When a Ga atom occupying an Al lattice site complexed with the H interstitial (Ga_Al–H_i) in α-alumina (charge 0, spin 1/2, about C3 symmetry, nucleus: Al with 6 O at 1.85 to 1.98 Å, 3.67 Å from the atom with the most spin, mean of 3 alike, the higher in isotropic coupling's size of 2 such) is calculated with r²SCAN on HSE06 geometries (remark: this charge is never the stable one; the isotropic part lacks core polarization), the isotropic component of the aluminum-27 hyperfine interaction is 5.37 MHz and the ²⁷Al dipolar hyperfine coupling b (A∥ = a_iso + 2b) is 0.67 MHz. When a freestanding (011)-oriented monoclinic Hf0.5Zr0.5O2 (P21/c) thin film with a thickness of 8 cation layers (Hf and Zr in alternate planes, with 1 × (O added as a peroxide) on each face per 38 Å² cell) is calculated with r²SCAN on r²SCAN+rVV10 geometries (remark: not checked against measurements), the surface energy per unit area (mean of both faces, relative to the crystal and free O2 at 0 K) is 1.72 J/m², the ΔE vs. bulk m-phase (P21/c) and free O2 at 0 K is 503.5 meV per cation, the peroxide formation energy per added O, referenced to the clean slab and O2 (negative = exothermic) is 0.118 eV and the abs. face-to-face vacuum-level offset is 0.14 eV. We ran DFT-HSE06 on Y on Hf's site next to Y on Hf's site in HfSiO4 (I41/amd) (in its lowest form at each charge) (remark: not checked against measurements) and found that its (-/0) CTL above the VBM is 0.53 eV, its pressure coefficient of the (0/-1) transition level relative to the valence band maximum is -2 meV/GPa and its pressure derivative of the (0/-1) level depth below the conduction-band minimum is 26 meV/GPa. We ran ωB97M-V/SMD//B3LYP-D4 on the Si-Si bond rupture of SiH2-Si under attack by water (with help from H3PO4) in aqueous solution, on an edge of a ten-atom cage of silicon with H caps, as on a (100) face (cluster model) (3 further explicit waters, etchant at 1 mol/L, an alternative to the lowest path found, direct path with no adduct) (remark: this method missed its lab check) and found that its Gibbs free energy barrier at 25 °C (largest rise from the reactants or any preceding minimum) is 130.4 kJ/mol. When a C atom occupying a N lattice site complexed with a Si atom occupying an Al lattice site (C_N–Si_Al) in wurtzite aluminum nitride (P63mc, No. 186) (charge +1, spin 1/2, about Cs symmetry, nucleus: Al with 4 N at 1.88 to 1.94 Å, 2.95 Å from the atom with the most spin) is calculated with DFT-HSE06 (remark: the sign means little, as η is near 1), the ²⁷Al quadrupolar coupling constant is 3.56 MHz and the electric field gradient asymmetry parameter is 0.96. When a Pd atom occupying a Zr lattice site (Pd_Zr) in monoclinic zirconia (P21/c, No. 14) (charge +1, spin 1/2, about C1 symmetry, nucleus: Zr with 7 O at 2.03 to 2.39 Å, 2.39 Å from the atom with the most spin) is calculated with r²SCAN on HSE06 geometries (remark: a lower, rearranged state exists), the Voronoi spin population of the atom is -0.009 electrons. We ran HSE06 ΔSCF on an added N atom (bonded to 2 Ga at 1.90 Å, 1 Al at 1.90 Å and 1 Zn at 2.06 Å; 0.9 Å into the amorphous InGaZn4O7 from the interface) at an O vacancy with added N (charge -1; 0.9 Å into the amorphous InGaZn4O7 from the interface) in a stack of all-amorphous Al2O3-on-InGaZn4O7 stack (remark: atoms' shifts narrowly missed their lab check; one small model of the interface) and found that its N 1s photoelectron binding energy Eb (from the a-InGaZn4O7 valence-band top, scale anchored to one experimental line) is 393.98 eV. When Au-doped Σ5 (001) twist grain boundary in bcc Mo (one solute atom per 0.99 nm²) is calculated with DFT-r2SCAN (remark: not checked against measurements), the energy change on moving the solute from a substitutional site in bulk Mo to its most stable site on either fracture surface is -2.54 eV. When a Si dangling bond (backed by three Si, a centre of the Pb family) near the interface of SiO2 on Si0.75Ge0.25(110) strained to Si (0.7 Å into the Si0.75Ge0.25 from interface 2, total charge -1, reaction: Si-H + H in a bond of the channel → bare Si + H2) is calculated with DFT-r2SCAN (remark: one path at one site in one model; the bonds that change differ from those named; a lower spin state wasn't relaxed; the same calculation in HSE06 missed its lab check), the energy of the transition state relative to the neutral dangling bond alone, H2 in the gas and an electron at the conduction edge of Si0.75Ge0.25 is 1.70 eV. When an O atom (bonded to 1 Ga and 2 Zn; 3.11 Å from the defect) at an O vacancy holding one H (charge -1; as H on metal; the missing O was bonded to 2 Ga and 1 Zn; nearest metals Ga at 1.8 Å, Ga at 1.8 Å, Zn at 2.4 Å, Zn at 3.0 Å and Zn at 3.3 Å) in amorphous GaZnO_x (Ga/Zn = 1/1) is calculated with LAK on r²SCAN geometries (remark: such values missed their lab check; a learned potential made the glass; metals trap two of the electrons), the C_Q (e²qQ/h) of ¹⁷O is 3.74 MHz. We ran DFT-PBEsol on the step along [0-11] (that of faces tilted towards (100)) on the (211) surface of W (Im-3m) (unreconstructed, one layer high) (remark: the same calculation in r2SCAN+rVV10 missed its lab check; not converged with the slab's thickness or the k-mesh; depends on the convention for the terraces' area, here their perpendicular projection) and found that its step energy ratio β/β_[-111] (per unit length) is 2.20. When a Ga atom occupying a Mg lattice site complexed with a vacancy on the O sublattice (Ga_Mg–V_O) in B1 magnesium oxide (charge 0, spin 1/2, about C4v symmetry, nucleus: Mg with 5 O at 2.06 to 2.11 Å, 2.86 Å from the atom with the most spin, mean of 4 alike) is calculated with r²SCAN on HSE06 geometries (remark: the isotropic part lacks core polarization), the ²⁵Mg Fermi contact term a_iso is -6.42 MHz and the anisotropic ²⁵Mg hyperfine coupling constant b (A∥ = a + 2b) is -0.84 MHz.